Computed values

tetragonal AlCo5Ga4 (space group P4/mmm, tetragonal); HSE06; volume 11.4 Å³/atom
Y3Pd2Sn7 (space group R-3m); r2SCAN; volume 24.7 Å³/atom
tetragonal Dy4S2SiSn (space group I-4m2, tetragonal); HSE06 (remark: doubtful: the cell may not be fully relaxed); volume 24.6 Å³/atom
tetragonal Pd2PtYb (space group P4/mmm, tetragonal); SevenNet-0 (machine-learned potential); volume 17.0 Å³/atom